DFT results

Within r2SCAN, the 197Au Mössbauer spectrum of tetragonal gold scandium selenide (AuSc₅Se₄) (I4/m) is found to have a quadrupole splitting (QS) at the Au site of -1.48 mm/s, a V_zz at the Au nucleus of -14.0 ×10²¹ V/m² and an EFG asymmetry (Au) of 0.00.
GaAl2P3 (Cc) was studied in r2SCAN, where its √⟨u²⟩ per Cartesian component for Ga at 0 K equals 0.042 Å, its √⟨u²⟩ per Cartesian component for Al at 0 K equals 0.051 Å and its √⟨u²⟩ per Cartesian component for P at 0 K equals 0.047 Å.
Within r2SCAN with HSE06 band edges, Cd vacancy in Rb2Cd(SeO3)2 (R-3m) (in the growth that favours it most) (remark: further charges may be stable) is found to have a defect formation energy at the valence band maximum (q = +4) of 3.85 eV.
NiSc/SiO₂ was studied in r2SCAN (remark: a learned potential made the glass; the effective work function missed its lab check), where its unrelaxed interfacial separation energy per unit area equals 2.072 J/m^2.
Electrons as charge carriers in cubic gold niobium telluride (Au₃NbTe₄) (P4̄3m) was studied in HSE06+SOC, where its peak thermoelectric power factor per relaxation time at 300 K equals 35 ×10¹⁰ W/(m K² s), its peak thermoelectric power factor per relaxation time at 600 K equals 44 ×10¹⁰ W/(m K² s) and its peak thermoelectric power factor per relaxation time at 900 K equals 47 ×10¹⁰ W/(m K² s).
Within r2SCAN+rVV10 with HSE06 band edges, Nb(110) on LiTaO3(11−20) (lithium niobate structure) is found to have a Schottky barrier to the conduction band of 1.13 eV.
rhombohedral Mg₄CuAu₂ intermetallic (R3̄m) was studied in r2SCAN, where its magnitude of C_Q(Au) equals 19.8 MHz and its highest pure quadrupole resonance frequency of gold equals 9.92 MHz.
Cl on O's site in Bi7Nb3O18 (P1) (site 1a at 0.12 0.5 0.43, in the growth that favours it most) was studied in r2SCAN with HSE06 band edges (remark: further charges may be stable), where its defect formation energy at the valence band maximum (q = +1) equals -0.11 eV.
Within r2SCAN+SOC, tetragonal ScTi₂V intermetallic (P4/mmm) is found to have a magnetocrystalline anisotropy coefficient of -0.063 MJ/m³ and a MCA energy of -0.029 meV per magnetic atom.
xenotime YPO4 (I41/amd) was studied in r2SCAN, where its polaron mass for electrons equals 4.6 m_e.
Within r2SCAN, VAgAu2 (P4/mmm) is found to have a V_zz at the Au nucleus of -2.12 ×10²¹ V/m², an EFG asymmetry (Au) of 0.00, a magnitude of C_Q(Au) of 28.0 MHz and a highest pure quadrupole resonance frequency of gold of 14.0 MHz.
Within r2SCAN+SOC, tetragonal barium lanthanum cobalt arsenide (BaLaCo₄As₄) (P4/mmm) is found to have an orbital magnetic moment of lanthanum with spins along c of -0.006 μB and a La orbital moment for magnetization along the a axis of 0.010 μB.
monoclinic MgSiAsP (Cc) was studied in r2SCAN, where its effective mass of the hole polaron equals 0.45 m_e.
RbWO(P2O7) (P21/c) was studied in r2SCAN+U, where its Rb a-axis RMS displacement at 298 K equals 0.143 Å, its root-mean-square displacement of rubidium atoms along b at 298 K equals 0.128 Å, its root mean square atomic displacement (Rb, ∥ c, 298 K) equals 0.136 Å, its W a-axis RMS displacement at 298 K equals 0.070 Å, its root-mean-square displacement of tungsten atoms along b at 298 K equals 0.087 Å and its root mean square atomic displacement (W, ∥ c, 298 K) equals 0.081 Å.
FePt4Zn3 (Pmma) was studied in r2SCAN+SOC, where its magnetocrystalline anisotropy coefficient equals 0.48 MJ/m³, its MCA energy equals 0.34 meV per magnetic atom, its magnetic anisotropy field H_K equals 3.1 T, its magnetic hardness parameter √(K/(μ₀M_s²)) equals 1.99 and its theoretical (BH)_max equals 30 kJ/m³.
Within r2SCAN, BaCaAl2 (C2/m) is found to have a plasma energy ħω_p of 1.24 eV, an rms Fermi velocity ⟨v_F²⟩^(1/2) of 2.77 ×10⁵ m/s, a ρ_0λ product of 95.8 ×10⁻¹⁶ Ω m², a minimum plasma frequency of 0.99 eV, a largest principal plasma frequency of 1.48 eV and a resistivity–mean free path product along the best axis of 71.3 ×10⁻¹⁶ Ω m².
α-europium(II) metaborate (300 K) was studied in r2SCAN, where its single-grain lattice thermal conductivity κ_l (a axis, 100 nm grain) equals 2.2 W m-1 K-1, its κ_L along b in a single 100 nm grain equals 9.9 W m-1 K-1 and its intragranular κ_lat along the c axis (grain size 100 nm) equals 1.6 W m-1 K-1.
Within r2SCAN+SOC, Heusler Fe2CrGa (Fm-3m) is found to have an orbital magnetic moment of iron with spins along c of 0.055 μB, an orbital magnetic moment of chromium with spins along c of -0.014 μB, a Fe orbital moment for magnetization along the a axis of 0.050 μB and a Cr orbital moment for magnetization along the a axis of -0.010 μB.
rhombohedral ZrTi₂Co₉ intermetallic (R3̄m) was studied in r2SCAN+SOC, where its magnetocrystalline anisotropy coefficient equals 1.01 MJ/m³, its MCA energy equals 0.087 meV per magnetic atom, its magnetic anisotropy field H_K equals 3.0 T, its magnetic hardness parameter √(K/(μ₀M_s²)) equals 1.34 and its theoretical (BH)_max equals 141 kJ/m³.
Within r2SCAN, K2SrV4O12 (P4/nbm) is found to have a Frohlich constant for electrons of 10.5.
Within r2SCAN with HSE06 band edges, the point defect W_{Zn} in orthorhombic ZnWO₃F₂ (Cmcm) (growth conditions giving the lowest defect formation energy) (remark: further charges may be stable) is found to have an energy of defect formation with the Fermi level at the gap centre of -2.08 eV.
Within HSE06, triclinic Na₆OsO₆(O₂) (P1̄) is found to have a computed electronic band gap of 0.72 eV.
Within r2SCAN, VPd5Pt6 (Immm) is found to have a Curie point of 37 K, a T_MFA of 41 K, a paramagnetic Curie temperature θ_p of 41 K and an energy width of the spin-wave spectrum of 48 meV.
Electrons as charge carriers in monoclinic Sr₅Si₂N₆ (C2/c) was studied in r2SCAN+SOC, where its peak thermoelectric power factor per relaxation time at 900 K equals 12 ×10¹⁰ W/(m K² s).
The point defect C_{P} in monoclinic Sr₂ZnSbP (P2₁/m) was studied in DD-RSH-CAM, where its acceptor ionization energy (0/−1) equals 0.47 eV and its (0/−1) acceptor level below the conduction band equals 0.66 eV.
Within r2SCAN, DyAu3Al7 (R-3c) is found to have a V_zz at the Au nucleus of -6.04 ×10²¹ V/m², an EFG asymmetry (Au) of 0.86, a magnitude of C_Q(Au) of 79.9 MHz and a highest pure quadrupole resonance frequency of gold of 44.6 MHz.
YZnPO (R-3m) was studied in HSE06+SOC, where its intrinsic charge-carrier density (n_i, 900 K) equals 4.7e+14 per cm³.
Within r2SCAN+rVV10 with HSE06 band edges, Rh(001) on AlPO4(10−12) (berlinite structure) is found to have a Schottky barrier to the conduction band of 3.45 eV.
Within r2SCAN with HSE06 band edges, Al on Hf's site in Hf3GeO8 (P-43m) (in the growth that favours it most) is found to have a defect formation energy at the valence band maximum (q = 0) of 2.63 eV and a defect formation energy at the valence band maximum (q = -1) of 3.95 eV.
Within HSE06, triclinic potassium manganese oxide (KMn₈O₁₆) (P1̄) is found to have a computed electronic band gap of 0.45 eV.
Within r2SCAN+U+rVV10, tetragonal cesium nickel iodide (Cs₂NiI₄) (P4/mmm) is found to have an E_hull of 138 meV/atom, a ρ_calc of 3.94 g/cc and a formation enthalpy with spin-orbit coupling of -1.001 eV/atom.
trigonal lithium strontium manganese bromide (LiSrMnBr₆) (P312) was studied in HSE06, where its computed electronic band gap equals 0.33 eV.